Simulation summary

Compound; Case; Theory; Remark; Result
O interstitial in amorphous In-Ga-Zn-O (In:Ga:Zn = 1:3:6); site with a peroxide configuration at q = 0, O–Ga and O–Zn bonds of 1.88 and 2.04 Å on one O and 1.99 and 2.00 Å on the other, respectively; r2SCAN meta-GGA; "a learned potential made the glass; not checked against measurements, and a related check on crystals missed; a single hole may be bound too weakly; one site in one model; a lower form of another sort isn't counted"; "(0/-) thermodynamic transition level below the conduction band edge 0.66 eV; (-/2-) thermodynamic transition level below the conduction band edge 1.18 eV; (0/-) thermodynamic transition level above the valence band edge 0.79 eV; (-/2-) thermodynamic transition level above the valence band edge 0.28 eV"
O interstitial defect in amorphous InGaZnO4, cooling rate = 3 K/ps; at a site where it rests at charge 0 as a peroxide ion, with O bonded to Zn at 1.97 Å, Ga at 2.11 Å, In at 2.29 Å, and O bonded to Zn at 2.08 Å, Zn at 2.14 Å; HSE06 hybrid DFT; "a learned potential made the glass; not checked against measurements, and a related check on crystals missed; a single hole may be bound too weakly; one site in one model"; "(-/2-) thermodynamic transition level below the conduction band edge 1.26 eV; (-/2-) thermodynamic transition level above the valence band edge 1.33 eV"
H interstitial in amorphous In-Ga-Zn-O (In:Ga:Zn = 1:1:4); 156-atom supercell, sample 4; r2SCAN meta-GGA; "a learned potential made the glass; not checked against measurements; the RPA puts such levels lower in energy"; "(+1/-1) CTL below the CBM (minimum-energy site for each charge, hydridic H only at -1) -0.66 eV; energy of the conduction band minimum relative to the (+1/-1) transition level, between each charge state's most favourable site -0.22 eV"
single N-for-O substitution in an amorphous oxide with cation composition In:Ga:Zn = 1:1:2; where the host O had bonds of 1.90, 2.08, 2.09 and 2.25 Å to Ga, Zn, In and Zn, respectively; r2SCAN meta-GGA; "a learned potential made the glass; not checked against measurements, and a related check on crystals missed; a single hole may be bound too weakly; one site in one model; the holes would rather be in the valence band"; "(+/0) thermodynamic transition level below the conduction band edge 1.48 eV; (+/0) thermodynamic transition level above the valence band edge -0.16 eV"
N on O's site in amorphous In-Ga-Zn oxide (In:Ga:Zn = 10:1:1); at an O site originally bonded to Ga at 1.84 Å, Ga at 1.86 Å, Zn at 1.94 Å; HSE06 (relaxed in HSE06); "a learned potential made the glass; not checked against measurements, and a related check on crystals missed; one site in one model; includes a lasting rearrangement of the glass; the glass itself moved as HSE06 relaxed it"; "(0/-) thermodynamic transition level below the conduction band edge 0.04 eV; (0/-) thermodynamic transition level above the valence band edge 2.19 eV"
interstitial H in amorphous In-Zn-O with an In/Zn atomic ratio of 2/1; 168-atom supercell, sample 7; HISS; "a learned potential made the glass; not checked against measurements"; "(+1/-1) CTL below the CBM (minimum-energy site for each charge, hydridic H only at -1) -0.75 eV; energy of the conduction band minimum relative to the (+1/-1) transition level, between each charge state's most favourable site -0.47 eV"
interstitial O in amorphous In-Ga-O with an In/Ga atomic ratio of 3/1; site whose relaxed q = 0 state is a peroxy group, bonds in Å: first O to Ga 1.90, In 2.24 and In 2.45, second O to In 2.18 and 2.28; r2SCAN meta-GGA; "a learned potential made the glass; not checked against measurements, and a related check on crystals missed; the RPA puts such levels lower in energy; one site in one model"; (0/2-) thermodynamic transition level below the conduction band edge 0.48 eV
substitutional Al on the N site (Al_N) in freestanding monolayer h-BN; -; r2SCAN+rVV10; "the same atoms are lower as another defect; the conduction band edge is a weakly bound state; such values missed their lab check"; "(+/0) thermodynamic transition level below the conduction band edge 4.23 eV; (0/-) thermodynamic transition level below the conduction band edge 1.44 eV"
O-site N in amorphous In-Ga mixed oxide ([In]:[Ga] = 1:2); at the position of a host O atom formerly bound to Ga (1.88 Å), Ga (1.91 Å) and Ga (1.95 Å); r2SCAN meta-GGA; "a learned potential made the glass; not checked against measurements, and a related check on crystals missed; a single hole may be bound too weakly; one site in one model"; "(+/0) thermodynamic transition level below the conduction band edge 0.99 eV; (0/-) thermodynamic transition level below the conduction band edge 0.80 eV; (+/0) thermodynamic transition level above the valence band edge 0.88 eV; (0/-) thermodynamic transition level above the valence band edge 1.08 eV"